With r²SCAN+rVV10, we obtain for Tl2CdI2Cl2 (No. 139) an E_f of -1.03 eV per atom.
Calculations on LiRhPtGa (No. 216) with r²SCAN yield an E_f of -0.73 eV per atom.
With r²SCAN+rVV10, we obtain for Fr3Ge2Cl7 (I4/mmm) an E_f of -1.67 eV per atom.
With r²SCAN+U, we obtain for K2AgCeBr6 (No. 14) an E_f of -1.79 eV per atom.
With r²SCAN, we obtain for Au2Zn2In (No. 127) an E_f of -0.16 eV per atom.
Calculations on BaIr2GaGe (No. 107) with r²SCAN yield an E_f of -0.65 eV per atom.
Calculations on C7H11ClN2O2S (P-1) with r²SCAN+rVV10 yield an E_f of -0.28 eV per atom.
Calculations on Y2ZnGa2 (C2/m) with r²SCAN yield an E_f of -0.69 eV per atom.
With r²SCAN, we obtain for Y2Tc2O7 (No. 227) an E_f of -2.75 eV per atom.
With r²SCAN, we obtain for BaPdZn2 (No. 166) an E_f of -0.46 eV per atom.
With r²SCAN, we obtain for LaPtCuSn2 (No. 129) an E_f of -0.77 eV per atom.
Calculations on Zr3Ru4Al (No. 166) with r²SCAN yield an E_f of -0.75 eV per atom.